DFT-PBEsol predicts that the band of the Ru-C stretch of CH bonded to two C and Ru (one mode per cell) at the reacting site before the step O-Ru(C5H5)* + H2O + H2O → O-Ru(OH)* + CpH + H2O (earlier: RuCp2 binds at O-H and loses Cp as CpH) on hydroxylated α-cristobalite SiO2(101) (single silanols, 4.9 OH/nm²) (cell area 1.6 nm²) has an average interatomic distance in the bonds that stretch of 2.075 Å.